ion-pair production in the gas phase (e + InHCl → InH⁺ + Cl⁻ + e) by ωB97M-V//ωB97X-D3(BJ) (remark: not checked against measurements) -> 0 K thermochemical limit for the reaction 7.15 eV
hydroxylated (0001) surface of α-Al$_{2}$O$_{3}$ with a bridging OH density of 15.3 nm⁻², surface O atom (bonded to H and 2 Al, and to Hf of the adsorbate; donating an H bond to N; level with the adsorbate-free surface's top heavy atom) beside the adsorbed product of the step O-H* + O-Hf(NEtMe)3* → (O)2Hf(NEtMe)2* + HNEtMe (earlier: Hf(NEtMe)4 binds at O-H and loses NEtMe as HNEtMe), adsorption density 0.73 nm⁻² by PBEsol ΔSCF on r2SCAN+rVV10 geometries (remark: its lab check passed, but had no case like this; the product may have lower forms) -> O 1s XPS peak position on a binding-energy scale zeroed at the adsorbate-free surface's vacuum level and calibrated with one measured line 535.85 eV, binding energy offset of the oxygen 1s photoemission peak from the substrate's own peak 1.51 eV